DFT results

Crystal; Case; Theory; Unit cell dimension a [Å]; b [Å]; Average distance from each atom to its closest neighbor [Å]; z_max − z_min of the atomic positions [Å]
Ge6Ta2Ti; (001) film, ~14 Å thick ({0001} of the parent hexagonal lattice); PBEsol; 4.905; 8.520; 2.616; 11.54